DFT results

r²SCAN+rVV10 run on polar o-phase (Pca21) HfO2 (001) film with 6 layers of metal ions and vacuum on both sides, c-axis polarization, 1×2 cell (52 Å²) containing 1 O vacancy and 2 Sm in place of Hf, the dopants in the outermost cation plane on the P− side, with 2 OH⁻ adsorbed on P+ and 2 H⁺ on P− (remark: not checked against measurements) finished: average effective coordination number (ECN) of samarium atoms = 5.1, average Sm–ligand distance in the first coordination shell = 2.300 angstrom, mean QTAIM charge of Sm = 2.17 e, nearest-neighbor Sm–Sm distance = 5.06 angstrom, shortest Sm–V_O distance = 1.78 angstrom, mean change of the bond vectors well away from the dopants = 0.02 angstrom